DFT results

- single Hf adatom on free-standing monolayer h-BN with an H-terminated six-atom ring vacancy (6 rim atoms, one H each): RPBE on r2SCAN+rVV10 geometries (remark: not checked against measurements; a trap on the path costs more to leave; assumes that the spin changes freely) through-sheet diffusion barrier from where the atom lands 0.30 eV
- one Pd atom on free-standing monolayer 1T-HfSe2 with one Se vacancy in the upper face: HSE06+rVV10 on r2SCAN+rVV10 geometries (remark: not checked against measurements) top-to-bottom penetration barrier (Eb) from the as-landed adsorbed state 1.88 eV, out-of-plane diffusion barrier across the sheet from the bottom side, from the landing site 0.52 eV
- single Cu atom on free-standing monolayer 1H-MoS₂ with one S of the top layer substituted by O: HSE06+rVV10 on r2SCAN+rVV10 geometries (remark: not checked against measurements) top-to-bottom penetration barrier (Eb) from the as-landed adsorbed state 4.17 eV, out-of-plane diffusion barrier across the sheet from the bottom side, from the landing site 4.29 eV
- one Na atom on free-standing monolayer 1H-WSe2 with one Se vacancy in the upper face: HSE06+rVV10 on r2SCAN+rVV10 geometries (remark: not checked against measurements) top-to-bottom penetration barrier (Eb) from the as-landed adsorbed state 6.28 eV, out-of-plane diffusion barrier across the sheet from the bottom side, from the landing site 5.67 eV
- single calcium adatom on suspended monolayer MoTe₂ (1H polytype) without defects: rev-vdW-DF2 on r2SCAN+rVV10 geometries (remark: not checked against measurements; assumes that the spin changes freely) through-sheet diffusion barrier from where the atom lands 2.00 eV
- one Mo atom on free-standing monolayer 1H-MoS2 with Nb in place of one Mo: RPBE on r2SCAN+rVV10 geometries (remark: not checked against measurements; a trap on the path costs more to leave; assumes that the spin changes freely) through-sheet diffusion barrier from where the atom lands 2.88 eV
- isolated tungsten atom on a free-standing hexagonal BN monolayer with a quadruple vacancy, formed by removing one N atom and the three atoms bonded to it: rev-vdW-DF2 on r2SCAN+rVV10 geometries (remark: not checked against measurements; leaving the opening costs more; this method shows no barrier at that structure) through-sheet diffusion barrier from where the atom lands -0.07 eV
- Ag adatom on a free-standing GaSe monolayer containing a single top-layer Se vacancy: r2SCAN+rVV10 (remark: not checked against measurements; from below, a trap on the path costs more to leave) top-to-bottom penetration barrier (Eb) from the as-landed adsorbed state 1.94 eV, out-of-plane diffusion barrier across the sheet from the bottom side, from the landing site 0.68 eV
- one Ni atom adsorbed on a freestanding 1H-MoS₂ monolayer bearing one upper-surface V_S, at 6% biaxial tension: HSE06+rVV10 on r2SCAN+rVV10 geometries (remark: not checked against measurements; assumes that the spin changes freely) top-to-bottom penetration barrier (Eb) from the as-landed adsorbed state 0.13 eV
- one W atom on free-standing monolayer 1H-MoS2 with one S vacancy in the upper face: r2SCAN+rVV10 (remark: not checked against measurements; from below, a trap on the path costs more to leave; assumes that the spin changes freely) top-to-bottom penetration barrier (Eb) from the as-landed adsorbed state 3.10 eV, out-of-plane diffusion barrier across the sheet from the bottom side, from the landing site 2.56 eV
- Sn single atom + 2 V_S2 (adjacent columns) in free-standing 1H-WS₂ monolayer: HSE06+rVV10 on r2SCAN+rVV10 geometries (remark: not checked against measurements) through-sheet diffusion barrier from where the atom lands 2.95 eV
- single Na atom on free-standing monolayer 1H-MoS₂ with one S of the top layer substituted by O: r2SCAN+rVV10 (remark: not checked against measurements) top-to-bottom penetration barrier (Eb) from the as-landed adsorbed state 7.76 eV, out-of-plane diffusion barrier across the sheet from the bottom side, from the landing site 7.36 eV